## ScGa2AlO6 [C2/c]
DFT-r2SCAN results
isochoric specific heat at 298 K: 0.580 J/(g K)

## Co2O3 [Pbca]
r²SCAN+U results
isochoric specific heat at 298 K: 0.480 J/(g K)

## Nd2Cu(SO4)2(TeO3)2 [P-1]
DFT-r2SCAN results
isochoric specific heat at 298 K: 0.416 J/(g K)

## LiMnBO$_{3}$ [P$\bar{6}$]
r²SCAN+U results
isochoric specific heat at 298 K: 0.815 J/(g K)

## Be2C [Fm-3m]
DFT-r2SCAN results
isochoric specific heat at 298 K: 1.25 J/(g K)

## Rb$_{2}$SrP$_{2}$O$_{6}$ [C2/m]
DFT-r2SCAN results
isochoric specific heat at 298 K: 0.490 J/(g K)

## Hg$_{2}$WO$_{4}$ [C2/c]
r²SCAN+rVV10 results
isochoric specific heat at 298 K: 0.215 J/(g K)

## SrIn$_{2}$SnO$_{6}$ [R$\bar{3}$]
DFT-r2SCAN results
isochoric specific heat at 298 K: 0.374 J/(g K)

## Hf$_{7}$ZrO$_{16}$ [P1]
DFT-r2SCAN results
isochoric specific heat at 298 K: 0.283 J/(g K)

## BaW$_{2}$TeO$_{9}$ [P2$_{1}$]
DFT-r2SCAN results
isochoric specific heat at 298 K: 0.314 J/(g K)

## ilmenite NaBiO3 [R-3]
DFT-r2SCAN results
isochoric specific heat at 298 K: 0.361 J/(g K)

## ZnMn$_{3}$O$_{7}$ [R$\bar{3}$]
r²SCAN+U results
isochoric specific heat at 298 K: 0.560 J/(g K)

## KYGeS4 [P21]
r²SCAN+rVV10 results
isochoric specific heat at 298 K: 0.482 J/(g K)

## CuGeF$_{6}$ [P$\bar{1}$]
DFT-r2SCAN results
isochoric specific heat at 298 K: 0.642 J/(g K)

## La$_{2}$O$_{2}$Te [I4/mmm]
DFT-r2SCAN results
isochoric specific heat at 298 K: 0.254 J/(g K)

## Sr$_{3}$MnTi$_{2}$O$_{9}$ [P$\bar{3}$m1]
r²SCAN+U results
isochoric specific heat at 298 K: 0.531 J/(g K)

## MgCdSn$_{2}$P$_{4}$ [I$\bar{4}$]
r²SCAN+rVV10 results
isochoric specific heat at 298 K: 0.358 J/(g K)

## K$_{2}$GeSe$_{3}$ [P$\bar{1}$]
r²SCAN+rVV10 results
isochoric specific heat at 298 K: 0.370 J/(g K)

## Ba$_{2}$HI$_{2}$F [P$\bar{4}$m2]
r²SCAN+rVV10 results
isochoric specific heat at 298 K: 0.237 J/(g K)

## La$_{2}$NHTe [I$\bar{4}$m2]
DFT-r2SCAN results
isochoric specific heat at 298 K: 0.231 J/(g K)

## ZnInPS [R3m]
DFT-r2SCAN results
isochoric specific heat at 298 K: 0.372 J/(g K)

## alpha-Y$_{2}$Si$_{2}$O$_{7}$
DFT-r2SCAN results
isochoric specific heat at 298 K: 0.539 J/(g K)

## FeSi-type OsSi [P2$_{1}$3]
DFT-r2SCAN results
isochoric specific heat at 298 K: 0.197 J/(g K)

## Cs$_{2}$MoBrCl$_{5}$ [I4mm]
r²SCAN+U+rVV10 results
isochoric specific heat at 298 K: 0.345 J/(g K)